{"formula": "monoclinic Rb2ThPbS4", "sg": "#10", "xc": "PBEsol", "electron effective mass [m_e]": 0.82}